First-principles data

Formula, Case, Theory, Remark, Result
"silicon dangling bond bonded to three N with P substituted for the silicon atom, near the interface of Si3N4 on the polar faces of Al0.25Ga0.75N", "1.0 Å into the amorphous Si3N4 from interface 2, the N face, (000-1), of Al0.25Ga0.75N against Si3N4", TASK, one site in one model; the same calculation in HSE06 missed its lab check, "trap energy E_T − E_V for the 0/-1 transition, with respect to the Al0.25Ga0.75N valence band 3.45 eV; trap energy E_T − E_V for the -1/-2 transition, with respect to the Al0.25Ga0.75N valence band 3.68 eV"
Ga on Si's site near the interface of SiO2 on the polar faces of Al0.25Ga0.75N, "2.3 Å into the amorphous SiO2 from interface 1, the metal face, (0001), of Al0.25Ga0.75N against SiO2, at a site bonded to 4 O", HSE, one site in one model; involves a charge at which the stack's own anions bond to each other; not converged with the cell's size; this method missed its lab check, "trap energy E_T − E_V for the +1/-1 transition, with respect to the Al0.25Ga0.75N valence band 0.45 eV; CTL (+1/-1) depth below the Al0.25Ga0.75N CBM 3.27 eV; (+1/-1) charge transition level above the VBM of amorphous SiO2 1.45 eV; conduction band minimum of amorphous SiO2 minus the (+1/-1) charge transition level 6.02 eV"
O vacancy with 2 N in place of 2 O beside it near the interface of Al2O3 on Al0.25Ga0.75N(0001), "0.8 Å into the amorphous Al2O3 from interface 1, the Ga face, (0001), of Al0.25Ga0.75N against Al2O3", HSE, one site in one model; a metastable level; this method missed its lab check, "trap energy E_T − E_V for the 0/-1 transition, with respect to the Al0.25Ga0.75N valence band 3.57 eV; trap energy E_T − E_V for the -1/-2 transition, with respect to the Al0.25Ga0.75N valence band 3.49 eV"